Computed values

| Formula | Space group | Method | Volume [Å³/atom] |
|---|---|---|---|
| CoVOF$_{6}$ | #1 | r²SCAN+rVV10 | 12.8 |